## gaseous Mn(CO)4⁺, quintet, cation of: tetracarbonylmanganese
ωB97X-D3(BJ) results
remark: a ground state's spin is unsure
distance between the central Mn atom and a coordinating C atom: 2.100 Å
minimum C-Mn-C angle: 101 deg
widest C–Mn–C angle: 127 deg

## R-stacked bilayer H-MoTe₂ in the AbA BcB configuration, -2% equibiaxial strain, bottom-up stacking notation, uppercase anions
r2SCAN+rVV10 results
remark: not checked against measurements
valence band maximum at the K point with respect to the top-surface vacuum level: -4.989 eV
fraction of the VBM state localized on layer 1 from the bottom: 1 %
fraction of the VBM state localized on layer 2 from the bottom: 99 %
CBM at 0.58 of Γ→K vs. vacuum (top surface): -3.891 eV
fraction of the CBM probability density in layer 1 from the bottom: 58 %
fraction of the CBM probability density in layer 2 from the bottom: 42 %

## gas-phase reaction Al(C2H5)F2 → Al(CH2)F2 + CH3
a collision-limit estimate on ωB97M-V//PBE0-D3(BJ) with Lindemann falloff results
remark: not checked against measurements
lg(k_upper / s⁻¹) at 300 °C, 100 Pa of N₂: -13.4

## amorphous Ga-Zn oxide (Ga:Zn = 5:1), O atom (bonded to 3 Ga; 3.75 Å from the defect) at interstitial H (charge -1; as a hydroxyl; nearest metals Ga at 2.3 Å, Zn at 2.4 Å, Ga at 2.5 Å, Ga at 2.6 Å and Ga at 2.7 Å)
LAK on r2SCAN geometries results
remark: such values missed their lab check; a learned potential made the glass; metals trap two of the electrons, and in HSE06 such forms are almost never as stable as charge +1; includes a lasting rearrangement of the glass
C_Q(¹⁷O): 6.04 MHz